Calculated properties

EAM (force field) run on CoPd₂ [Cmcm] finished: bulk modulus K = 202 GPa
MACE-MPA-0 (machine-learned potential) run on delafossite PdCoO₂, shear strain of +2.4% between the [1-100] and [0001] directions finished: ΔE vs. the undeformed cell = 0.349 meV/atom, σ_shear = 0.430 GPa
r²SCAN+D3(BJ) run on molybdenum diselenide (MoSe₂) [P-6m2], under an applied pressure of 2 GPa finished: V/N = 20.2 Å3/atom
RS-DDH run on C₇H₄Br₂O [P2₁/m] finished: calculated band gap E_g = 3.59 eV
MACE-MPA-0 (machine-learned potential) run on L12 AuCu3 [Pm-3m], +2.4% shear strain between [001] and [110] finished: ΔE vs. the undeformed cell = 1.667 meV/atom, σ_shear = 1.637 GPa
r2SCAN meta-GGA run on LaSO [Cmce], -1.2% biaxial strain in the (010) plane finished: maximum distance from S to its first-shell neighbors = 2.088 angstrom, perpendicular strain ε_⊥ along the (010) normal = 0.889 %
r²SCAN+SOC run on BaHgZn2 [R3m] finished: ΔE_f = -0.30 eV per atom
BEEF-vdW run on MgAl₂Se₄ [Ima2], Ima2 ordering finished: energy relative to the ordered P-42m structure = 28.61 meV/atom
MACE-MPA-0 (machine-learned potential) run on Sr2AuAl [Amm2] (remark: without LO-TO splitting) finished: maximum zone-center phonon frequency (no LO-TO splitting) = 241 1/cm
MGGAC run on NbZrAl₄ [F-43m] finished: reflectivity R(λ = 589 nm) = 52.44 %, 589 nm refractive index = 3.682, k at 589 nm = 3.007, 193 nm refractive index = 1.374, k at 193 nm = 2.813
BEEF-vdW run on In₂AlGaSe₆ [P1], uniaxially strained by +0.75% along [001] finished: effective mass of electrons = 0.17 m0
r2SCAN meta-GGA run on Ba₄Al₆O₁₂Te [I-43m] finished: polycrystalline shear modulus in the Voigt-Reuss-Hill approximation = 42.48 GPa, modulus of elasticity (Hill average) = 110.3 GPa, c11 = 133.3 GPa, c12 = 69.86 GPa, c44 = 51.67 GPa
rev-vdW-DF2 run on NbMoWSSe₅ [Cm], +3.6% biaxial strain in (001), no Poisson relaxation finished: near-Fermi-level density of states (DOS, window half-width ≈ 0.2 eV) = 0.352 states/eV per atom, ΔE vs. the undeformed cell = 32.12 meV/atom, avg. in-plane stress (+ = tension) = 6.739 GPa
DFT (PBEsol) run on Ta₈CoPd₃ [P4/mmm] finished: density = 15.66 g cm⁻³, mean NN distance = 2.760 angstrom, unit-cell parameter a = 2.804 angstrom, lattice parameter c = 24.63 angstrom, mean distance between the Ta site and its first-shell neighbors = 2.992 angstrom
TASK run on TaMo₈ [I4/mmm], under an applied pressure of 6 GPa (remark: doubtful: the k-mesh, or the interpolation on it, may be too coarse) finished: near-Fermi-level density of states (DOS, window half-width ≈ 0.2 eV) = 0.492 states/eV per atom
MGGAC run on BiCrCl₆ [C2] finished: effective mass of electrons = 2.43 m0
r2SCAN meta-GGA run on Ag₃TlGa₂Se₆ [I-4] finished: unit-cell parameter a = 6.060 angstrom, lattice parameter c = 34.38 angstrom, density = 6.005 g cm⁻³, mean NN distance = 2.502 angstrom
HSE06 hybrid DFT run on L10 TiRh, +2% biaxial strain in (001), no Poisson relaxation finished: calculated band gap E_g = 0.00 eV; vs expt.: unstrained TiRh (phase not stated): band gap 0 eV (a metal, no gap)
SG4 run on La₃Co₂NiSn₃ [P-62m] finished: V/N = 20.9 Å3/atom
r2SCAN meta-GGA run on Ba₂MnSe₄ [Fmmm] (remark: not the ground state) finished: maximum distance from Mn to its first-shell neighbors = 2.572 angstrom
HSE06 hybrid DFT run on Ti₄AlC₂O [P-6m2] finished: calculated band gap E_g = 0.00 eV
DFT-LDA run on Ba₂Pd₄As₃Sb [P-4m2] finished: near-Fermi-level density of states (DOS, window half-width ≈ 0.2 eV) = 0.590 states/eV per atom
HSE06 hybrid DFT run on Al₄P₃Sb [P-4m2], lattice fixed to that of Al₄As₃Sb finished: calculated band gap E_g = 1.52 eV
PET-OMat-S (machine-learned potential) run on Sc4ZrHg [P4/mmm] (remark: without LO-TO splitting) finished: maximum zone-center phonon frequency (no LO-TO splitting) = 188 1/cm
rMS-RPBEl run on cinnabar (mercury sulfide) [P3₂21], (11-20)-plane biaxial strain: +0.75% finished: calculated band gap E_g = 1.98 eV; vs expt.: unstrained HgS (P3121): band gap 2.1 eV (red form)
PET-MAD-S 1.6+D3(BJ) (machine-learned potential) run on Ti₄SnS₁₀ [C2/m], +3.6% biaxial strain in (001), no Poisson relaxation finished: ΔE vs. the undeformed cell = 16.02 meV/atom, avg. in-plane stress (+ = tension) = 3.183 GPa
HSE06 hybrid DFT run on HgGa4As4S [R3m], -2.4% biaxial strain in the (10-10) plane finished: lattice parameter c = 48.65 angstrom, density = 5.949 g cm⁻³, mean NN distance = 2.403 angstrom, min. Hg–1NN distance = 2.520 angstrom, maximum distance from Hg to its first-shell neighbors = 2.577 angstrom, perpendicular strain ε_⊥ along the (10-10) normal = 1.644 %
AM05 run on V₇Mo [P4/mmm] finished: near-Fermi-level density of states (DOS, window half-width ≈ 0.2 eV) = 1.513 states/eV per atom
MACE-MPA-0 (machine-learned potential) run on Ag2CoSiTe4 [I-42m] (remark: without LO-TO splitting) finished: maximum zone-center phonon frequency (no LO-TO splitting) = 270 1/cm
DFT (PBEsol) run on ZrTiN2 [Cm] finished: ΔE_f = -1.88 eV per atom
r2SCAN meta-GGA run on Al6N3P2As [Pmm2] finished: ΔE_f = -0.55 eV per atom
DFT (PBEsol) run on Mg₂HfGeO₆ [R3], R3 chemical order, 54% hetero-pairs finished: ΔE_f = -2.73 eV per atom